La2Ni2GaAs in P-6m2 | DFT (r2SCAN) | phonon-limited resistivity at 300 K: 74.6 μΩ cm
tetragonal rhodium nickel antimonide (RhNiSb) in P4/nmm | DFT (r2SCAN) | phonon-limited resistivity at 300 K: 13.0 μΩ cm
trigonal titanium niobium tungsten nitride (TiNb2WN4) in P3m1 | DFT (r2SCAN) (remark: doubtful) | phonon-limited resistivity at 300 K: 76.9 μΩ cm
V3Ag in Cmmm | DFT-PBEsol | phonon-limited resistivity at 300 K: 36.0 μΩ cm
tetragonal tungsten indium silicide (W2InSi3) in P4mm | DFT (r2SCAN) | phonon-limited resistivity at 300 K: 39.1 μΩ cm
orthorhombic Ta2CSi in Pmc21 | DFT-PBEsol | phonon-limited resistivity at 300 K: 69.3 μΩ cm
RuRh3 in P63/mmc | DFT-PBEsol | phonon-limited resistivity at 300 K: 12.0 μΩ cm
LuTiN2 in R-3m, on the lattice of YTiN2 | DFT-PBEsol | phonon-limited resistivity at 300 K: 21.7 μΩ cm
orthorhombic Hf4CN3 in Amm2 | DFT-PBEsol | phonon-limited resistivity at 300 K: 63.5 μΩ cm
Mg3AuN in Pm-3m | DFT-PBEsol | phonon-limited resistivity at 300 K: 12.0 μΩ cm
cubic intermetallic Ca2AgGa in Fm-3m | DFT (r2SCAN) | phonon-limited resistivity at 300 K: 18.5 μΩ cm
hexagonal intermetallic MgNi2Al in P63/mmc | DFT-PBEsol | phonon-limited resistivity at 300 K: 9.6 μΩ cm
cubic intermetallic TaMoW2 in Fm-3m | DFT (r2SCAN) | phonon-limited resistivity at 300 K: 5.2 μΩ cm
orthorhombic zirconium aluminum boride (ZrAlB4) in Pmmm, (1,1) superlattice | DFT-PBEsol | phonon-limited resistivity at 300 K: 9.5 μΩ cm
orthorhombic tantalum hafnium carbide (Ta3HfC4) in Pmmm, keeping the Ta3TiC4 lattice | DFT (r2SCAN) | phonon-limited resistivity at 300 K: 17.9 μΩ cm
hexagonal intermetallic Ba2Rh in P63mc | DFT-PBEsol | phonon-limited resistivity at 300 K: 47.7 μΩ cm